| Formula | Symmetry | Case | Theory | Remark | Result |
|---|---|---|---|---|---|
| a shorted capacitor of polar (Pca21) Hf0.5Zr0.5O2 (001) between W(110) electrodes | - | 8 cation planes thick, ordered alloy, bcc W strained to fit the film, abrupt single-domain model, polarization counted from cubic fluorite, with Ta in place of all the outermost cations and 1/2 O added for each outermost cation at its top interface, polarized away from the top interface | r2SCAN+rVV10 | not checked against measurements | Pz(mid-film structure) − Pz(cubic fluorite) at zero field 54.6 μC cm⁻²; mid-film electric displacement 54.6 μC cm⁻²; through-thickness strain in the middle of the film relative to bulk strained to the same in-plane lattice -0.1 %; mean out-of-plane polar cation–anion displacement δz in the bulk crystal 0.29 angstrom |
| HfO2 | Pca21, orthorhombic | substitutional fluorine on the oxygen site neighboring substitutional carbon on the oxygen site, in its lowest form at each charge | HSE06 hybrid DFT | unreliable, as a carrier is only weakly bound; not checked against measurements | hydrostatic strain-induced shift in formation energy for charge state q = -3 at ΔV/V = -1.5%, with EF at the valence band maximum 260 meV; hydrostatic strain-induced shift in formation energy for charge state q = -3 at ΔV/V = +1.5%, with EF at the valence band maximum -246 meV; strain-induced shift in formation energy under -2% in-plane biaxial strain on (001), q = -3, EF = E_VBM 118 meV; strain-induced shift in formation energy under +2% in-plane biaxial strain on (001), q = -3, EF = E_VBM -236 meV; formation energy relative to the unstrained crystal at -1% strain under [100] uniaxial stress, charge -3, Fermi energy at the valence band edge -30 meV; formation energy relative to the unstrained crystal at +1% strain under [100] uniaxial stress, charge -3, Fermi energy at the valence band edge 22 meV |
| ordered Hf0.5Zr0.5O2 | Pc, monoclinic | interstitial indium diffusion, an ordered alloy, path: the lowest for long-range travel along one line, charge +1 | HSE06 hybrid DFT | a rival form or path lies close; not checked against measurements | lowest principal component of the activation elastic dipole tensor, transition state minus the orientation average of the ground state (positive if the crystal expands) 1.0 eV; intermediate principal value of the saddle-point elastic dipole tensor relative to the orientation-averaged ground state (positive = expansive) 1.8 eV; largest principal value of the saddle-point elastic dipole tensor relative to the orientationally averaged ground-state dipole tensor (positive for lattice expansion) 16.3 eV |
| fluorine incorporated in place of oxygen in an amorphous oxide of In, Ga and Zn in the atomic ratio 3:2:1 | - | - | HSE06 (relaxed in HSE06) | a learned potential made the glass; not checked against measurements | RMS deviation of the O vacancy filling reaction energy from its site average (source ½F2, q = 0 unfilled and +1 filled, electron chemical potential at the CBM) 0.32 eV; RMS deviation of the O vacancy filling reaction energy from its site average (source ½F2, q = +2 unfilled and +1 filled, electron chemical potential at the CBM) 0.32 eV |
| single W atom on unsupported 1H-phase WSe2 monolayer with one substitutional O at an upper-face Se site | - | - | r2SCAN+rVV10 | this method missed its lab check; a lower state that displaces an atom of the sheet isn't counted | binding energy at the global-minimum site with respect to the free atom, positive if bound 3.32 eV; most favorable site energy measured from bulk tungsten 5.04 eV; energy at the most stable site relative to an adatom on the pristine sheet -2.14 eV |
| α-quartz SiO2 | - | substitutional fluorine on the oxygen site neighboring substitutional fluorine on the oxygen site, charge -1, spin 1/2, about C1 symmetry, nucleus: F with 1 Si at 1.58 Å, part of the defect, 3.09 Å from the atom with the most spin | HSE06 hybrid DFT | this charge is never the stable one; in a test radical the isotropic part was over 25% off the all-electron value | a_iso(¹⁹F) -0.38 MHz; axial component b of the fluorine-19 hyperfine interaction (A∥ = a_iso + 2b) 0.98 MHz |
| R3m InGaZnO4 with 11.1% of the Zn atoms replaced by Ti (1.4×10²¹ cm⁻³) | - | crystal with Ga and Zn in separate layers, periodic array of neutral dopants, at the undoped r2SCAN lattice, no spin-orbit coupling | LAK on r2SCAN geometries | the same calculation in HSE06 missed its lab check | Burstein–Moss shift ΔEBM (undoped host, rigid bands, same electron concentration) 1.323 eV; rigid-band electron optical effective mass of the undoped host at equal carrier density 0.466 m0; bare plasma energy for the same number of electrons in the rigid bands of the undoped host 2.01 eV |
| CH3CCC(CH3)O(ads) → CH3CCCCH3(ads) + O(ads) on Al-terminated RuAl(100) | - | - | harmonic transition-state theory on optB88-vdW//rev-vdW-DF2 | the same calculation in rev-vdW-DF2 missed its lab check on barriers | log10 k_fwd (s⁻¹) at 200 °C 2.7; log10 k_fwd (s⁻¹) at 300 °C 4.4; log10 k_fwd (s⁻¹) at 400 °C 5.5; log10 kb (s⁻¹ per site, unit coverages) at 300 °C 0.5; log₁₀ of the surface reaction probability per collision from the gas phase at 300 °C 0.0 |
| hydroxylated α-Al2O3(0001) surface with 15.3 bridging OH groups per nm² | - | band of the skeletal bend at Al bonded to six O (mixed with the Hf-O stretch of O bonded to two Al and Hf; Al-O stretch of O bonded to two Al and Hf; one mode per cell) at the reacting site after the step O-H* + HfCl4 → O-HfCl3* + HCl, 1.4 nm² cell | rev-vdW-DF2 | such values missed their lab check in r2SCAN+rVV10; the product may have lower forms | harmonic frequency 738 cm^-1 |
| nitrogen vacancy near the a-Al2O3/a-Si3N4 interface | - | 0.2 Å into the amorphous Si3N4 from interface 2, at a site bonded to 2 Al + 2 Si, Fermi level at the VBM of amorphous Si3N4, against N2 molecules | r2SCAN meta-GGA | one site in one model; the defect moves or rebonds away from this site; includes a wider rearrangement of the stack; not checked against measurements | formation energy for a defect charge of +2 2.73 eV |
| amorphous Si3N4 with 4.3 NH2 and 4.3 NH per nm² | - | (cyclopentadienyl)tris(dimethylamido)zirconium adsorbed, 1.16 nm² cell, gas at 10 Pa | transition-state theory on r2SCAN+rVV10 | not checked against measurements; one patch of a glass that a learned potential made; the slab has a lower form | common logarithm of the fraction of sites occupied by the intact molecule at equilibrium at 250 °C, disregarding reactions -5.5 |
| gas-phase electron–CF2ICF2I collision process yielding the CF2ICF2⁺ fragment ion, a neutral I atom and 2 free electrons | - | parent molecule: tetrafluoro-1,2-diiodoethane | CCSD(T)//ωB97X-D3(BJ) | - | thermodynamic threshold (T = 0 K) 10.70 eV |
| aqueous cleavage of the Si-Si bond of Si(OH)3-SiH2CH3 (a cluster model of carbon-doped silicon) by OH⁻ | - | 3 further explicit waters, etchant at 1 mol/L, an alternative to the lowest path found, associative path | ωB97M-V/C-PCM//B3LYP-D4 | this method missed its lab check | maximum Gibbs energy rise from the reactants or any minimum to a later transition state at 25 °C 43.5 kJ mol⁻¹ |
| the gas-phase reaction Si(SiH3)F3 → SiF3 + SiH3 | - | - | a collision-limit estimate on CCSD(T)//PBE0-D3(BJ) | not checked against measurements | log10(k∞,max/s⁻¹) at 200 °C -19.7; log10(k∞,max/s⁻¹) at 300 °C -13.1; log10(k∞,max/s⁻¹) at 400 °C -8.5 |
| amorphous In-Ga-Zn-O (In:Ga:Zn = 5:1:3) | - | O atom (bonded to 3 In and 1 Zn; 2.80 Å from the defect) at interstitial H (charge -1; as a hydroxyl; nearest metals In at 2.5 Å, In at 2.6 Å, In at 2.6 Å, In at 2.7 Å and Zn at 3.4 Å) | r2SCAN meta-GGA | not checked against measurements; a learned potential made the glass; it may ionize in a larger cell; metals trap two of the electrons, and in HSE06 such forms are almost never as stable as charge +1; includes a lasting rearrangement of the glass; without the cell's charged background, about 0.2 eV higher per unit of positive charge; with the core hole its sign may differ | initial-state O 1s core-level shift (CLS) from the mean O binding energy in the defect-free film -0.07 eV; O 1s BE shift (initial state only, same atom, defective minus pristine) -0.05 eV |
| β2(2×4) reconstruction of otherwise bare GaAs(001) | - | reaction CH3* → CH3(g) (desorption of a radical) at a surface As atom, a neighbouring As bears nothing, the dimer is a top one, 2.55 nm² cell | r2SCAN+rVV10 | not checked against measurements | desorption energy (E_des) 1.42 eV |
| aqueous conversion of [Pb(C3H4N2)(OH)(H2O)2]⁺ (seesaw, singlet, ligand bound by 1 ring N, protonated at ring N) to [Pb(C3H3N2)(H2O)3]⁺ (seesaw, singlet, ligand bound by 1 ring N) | - | balanced by liquid water; ligand, in any protonation state: imidazole | PBE0-D3(BJ)/SMD//B3LYP-D4 with no outer waters | not checked against measurements | standard Gibbs energy difference (products − reactants) at 25 °C 19.3 kJ mol⁻¹ |
| decomposition of surface-bound Rh(CH2CHCHCH2) to surface-bound Rh(CH2CHCCH2) and hydrogen adatom on Rh(211) | - | - | r2SCAN+rVV10//rev-vdW-DF2 | the same calculation in rev-vdW-DF2 missed its lab check; the slab's lower magnetic state isn't used | barrier height from the adsorbed reactant to the transition state 0.77 eV |
| amorphous In-Ga-Zn-O (In:Ga:Zn = 5:1:6) | - | O atom (neighbours Zn at 1.98 Å (which has 5 O), In at 2.19 Å (4 O), In at 2.23 Å (6 O), In at 2.29 Å (5 O); 3.08 Å from the defect) at an O vacancy (charge +1; the missing O was bonded to 2 In and 2 Zn; nearest metals Zn at 2.0 Å, In at 2.0 Å, In at 2.1 Å, Zn at 2.2 Å and Zn at 3.1 Å) | LAK on r2SCAN geometries | not checked against measurements; a learned potential made the glass; it may ionize in a larger cell; this form is never the stable one in HSE06 | isotropic ¹⁷O hyperfine constant a_iso -62.3 MHz; smallest-magnitude principal value of the ¹⁷O hyperfine tensor -50.2 MHz; principal value of A(¹⁷O) with the second-largest magnitude -50.4 MHz; ¹⁷O hyperfine principal value (largest in magnitude) -86.3 MHz |
| Si | - | oxygen interstitial neighboring substitutional sulfur, charge 0, atom: Si with 1 O at 1.70 Å and 3 Si at 2.35 to 2.50 Å, 1.7 Å from the defect | PBEsol ΔSCF on r2SCAN geometries | such values missed their lab check; one k-point can split like atoms by about 0.3 eV; the frozen core may make Si's shifts 10 to 20% too large | binding-energy shift of the Si 2p photoemission peak from its position in the defect-free material 0.99 eV |
| S substituting for Al at the metastable form of the coincidence interface of Al-terminated θ-CuAl2(001) with Ta-terminated WC-type TaN(0001) | - | substituting on the most compressed Al site, one solute atom per 1.08 nm², matched at 3:15 surface cells, rotated by 15°, TaN strained by 0.1% and -3.7% | r2SCAN meta-GGA | not checked against measurements; an idealized interface, with no sites tried inside the TaN; the clean interface may be only metastable | E_seg relative to a substitutional site in bulk CuAl2 (negative if bound) -0.67 eV |
| Re at the Σ5 (310)/[001] symmetric tilt GB in body-centred cubic Mo | - | one solute atom per 0.78 nm² | DFT (PBEsol) | only its sign in r2SCAN was checked against measurements | Rice-Wang embrittlement energy per solute atom, signed negative for embrittlers and positive for cohesion enhancers, solute at its lowest-energy site on either fracture surface 0.16 eV |
| HfN | Fm-3m, cubic | vacancy-mediated migration of platinum, on N's site, paired with a vacancy of N | r2SCAN meta-GGA | - | Bader charge on Pt in the most stable configuration -1.93 e; local magnetic moment on Pt in the most stable configuration 0.0 μB; ΔV_rel (ground state) 16.9 Å^3; minimum Pt-Hf distance in the ground state 2.47 angstrom |
| I atom transfer from adsorbed MoI3 to the Si-terminated (112) surface of tetragonal MoSi2, leaving MoI2* | - | - | r2SCAN+rVV10//rev-vdW-DF2 | the same calculation in rev-vdW-DF2 missed its lab check | barrier height from the adsorbed reactant to the transition state 0.00 eV |
| FeF(CO)3 → FeF(CO)2 + CO (gas phase) | - | - | B2GP-PLYP-D3(BJ)//ωB97X-D3(BJ) | not checked against measurements; a ground state's spin is unsure; spin-contaminated | 0 K bond dissociation energy 1.06 eV |
| reaction Co(iPr-amd)* + H* → Co* + HiPr-amd* on Co(0001) | - | HiPr-amd: N,N'-diisopropylacetamidine, iPr-amd: N,N'-diisopropylacetamidinate | harmonic transition-state theory on rev-vdW-DF2 | this method missed its lab check on barriers; the saddle is only one stage's, and another may be higher; DFT didn't follow the whole path | base-10 logarithm of the per-site forward rate constant in s⁻¹ at 200 °C and unit coverages -2.7; base-10 logarithm of the per-site forward rate constant in s⁻¹ at 300 °C and unit coverages 0.1; base-10 logarithm of the per-site forward rate constant in s⁻¹ at 400 °C and unit coverages 2.1; log10 kb (s⁻¹ per site, unit coverages) at 300 °C 5.8 |
| exchange reaction Ta(CH3)3Cl2(g) + Si2H6(g) → TaH(CH3)2Cl2(g) + CH3SiH2SiH3(g) | - | - | r2SCAN-D4//ωB97X-D3(BJ) | not checked against measurements | heat of reaction ΔH at 298 K -1.2 kJ mol⁻¹ |
| Cu2O(100) with 5.6 bridging OH per nm² (a model of copper's native oxide) | - | reaction C6H11O* + H2 → C6H12O + H* at a full inhibitor layer of 3-hexyne (bound by hexyne + H* → C6H11*; 2.8 per nm²), 1.43 nm² cell | HSE06-D3(BJ)//r2SCAN+rVV10 | r2SCAN+rVV10 missed its lab check on layers' densities and losses | overall reaction energy, separated reactants to separated products 0.73 eV |
| oxygen vacancy near the interface of silicon (001) with Si4O5N2 | - | 4.7 Å into the amorphous Si4O5N2 from interface 1, total charge 0, reaction: among the atoms of Si-Si + H2, a step that breaks H-H and forms Si-H and Si-H | RPBE | one path at one site in one model; may include a change elsewhere in the stack; not checked against measurements | reaction energy -2.20 eV |
| Pca2₁ Hf0.5Zr0.5O2 with 6.25% La on cation sites, compensated by vacancies on 1.56% of O sites | - | stress-free, one quasi-random Hf15Zr15La2O63 cell, single domain, axis 1 the long one and 3 along the polarization as counted from fluorite | r2SCAN+rVV10 | not checked against measurements | elastic tensor component C11 357 GPa; elastic tensor component C22 364 GPa; elastic tensor component C33 364 GPa; elastic tensor component C23 124 GPa; elastic tensor component C13 111 GPa; elastic tensor component C12 139 GPa |
| isolated system of one neutral calcium atom and one neutral thallium atom | - | lowest electronic state found, spin-unrestricted | scalar-relativistic r2SCAN | - | ⟨S²⟩ at 2.2 Å 3.76; ⟨S²⟩ at 2.4 Å 3.76; ⟨S²⟩ at 2.6 Å 3.76; ⟨S²⟩ at 2.8 Å 1.10 |
| gas-phase fragmentation of the TeO2Cl⁻ anion to TeOCl⁻ and atomic oxygen | - | - | ωB97M-V//ωB97X-D3(BJ) | not checked against measurements; a ground state's spin is unsure | E_diss at 0 K 4.51 eV |